Calculated properties

## the reaction SiClF3* → SiF3* + Cl* on Si-terminated C49-TiSi2(021) (axes a < c < b)
rev-vdW-DF2 results
remark: the saddle is mainly another motion than the bond's breaking
Si-Cl distance in the transition state (breaking bond): 2.08 Å
magnitude of the transition state's imaginary frequency (rigid slab): 60 cm-1
net Bader charge on the adsorbate in the transition state: -0.34 e
zero-point correction to the forward barrier: -0.03 eV

## dissociation of adsorbed SiHCl into adsorbed SiH and an adsorbed Cl atom on Si-terminated PtSi(011) (axes b < a < c)
rev-vdW-DF2 results
Si-Cl distance in the transition state (breaking bond): 2.44 Å
magnitude of the transition state's imaginary frequency (rigid slab): 119 cm-1
net Bader charge on the adsorbate in the transition state: 0.11 e
zero-point correction to the forward barrier: -0.03 eV